DFT results

With HSE06 on r²SCAN+rVV10 geometries, we obtain for vacancy-compensated Ca-doped ZrO<sub>2</sub> in the antipolar Pbca structure, 3.12% Ca on cation sites, 1.56% V_O on O sites (ε<sub>xx</sub> = ε<sub>yy</sub> = -3% referred to the polar phase's (111) plane, this phase's own lowest-energy orientation, one SQS realization, Zr<sub>31</sub>CaO<sub>63</sub>) (remark: not checked against measurements) a computed VBM–CBM gap (counting any defect levels) of 5.3 eV. Calculations on In/Nb co-doped orthorhombic Pbcn HfO<sub>2</sub> with 12.5% In and 12.5% Nb on the cation sites (unstressed, disorder represented by a single Hf<sub>24</sub>In<sub>4</sub>Nb<sub>4</sub>O<sub>64</sub> quasirandom cell) with HSE06 on r²SCAN+rVV10 geometries (remark: not checked against measurements) yield a computed VBM–CBM gap (counting any defect levels) of 5.0 eV. Calculations on (Ca, Si) co-doped layered hexagonal AlN with 16.7% Ca and 16.7% Si on the cation sites, layers held flat (unstressed, disorder represented by a single Al<sub>32</sub>Ca<sub>8</sub>Si<sub>8</sub>N<sub>48</sub> quasirandom cell) with r²SCAN+rVV10 (remark: the same calculation in HSE06 missed its lab check) yield a computed VBM–CBM gap (counting any defect levels) of 2.6 eV. Calculations on wurtzite AlN with Si on 6.25% of the cation sites and compensating vacancies on 2.08% of the cation sites ((0001) film at 0% biaxial strain, one quasi-random Al44Si3N48 cell) with DFT-LDA (remark: the same calculation in HSE06 missed its lab check) yield a computed VBM–CBM gap (counting any defect levels) of 2.9 eV.